Simulation summary

Na2TeO3 (space group P21/c, monoclinic) | Meep, on r2SCAN with the gap of HSE06 | efficiency of one zone of a flat lens at a wavelength of 365 nm 53.7 %
ferroelectric LiTaO3 (space group R3c) | Meep, on r2SCAN with the gap of HSE06 | efficiency of one zone of a flat lens at a wavelength of 365 nm 71.8 %